First-principles data

the reaction SnH₂(NH₂)₂(g) + e⁻ → SnH(NH₂)₂(g) + H⁻(g) was studied in B2GP-PLYP-D3(BJ)//ωB97X-D3(BJ) (remark: not checked against measurements), where its reaction threshold energy from thermochemistry at 0 K equals 2.45 eV.

the gas-phase dissociative electron attachment e⁻ + TaCl(OEt) → TaCl + OEt⁻ was studied in CCSD(T)//ωB97X-D3(BJ) (remark: not checked against measurements; a ground state's spin is unsure), where its reaction threshold energy from thermochemistry at 0 K equals 3.82 eV.

the gas-phase dissociative ionization e⁻ + TeMe(SMe) → TeMe⁺ + SMe + 2 e⁻ was studied in CCSD(T)//ωB97X-D3(BJ) (remark: not checked against measurements), where its reaction threshold energy from thermochemistry at 0 K equals 10.45 eV.

the polar dissociation of an isolated RuH(CO)₄ molecule to RuH(CO)₃⁻ and CO⁺ by electron impact was studied in r2SCAN-D4//ωB97X-D3(BJ) (remark: not checked against measurements), where its reaction threshold energy from thermochemistry at 0 K equals 13.09 eV.